DFT results

- TaMo3S8 (tantalum molybdenum sulfide) in P-6m2, point defect N_S (site 1 of 4), 12.5% N doping: PBE+D3(BJ) density of states within about 0.4 eV of the Fermi level 0.074 states/eV per atom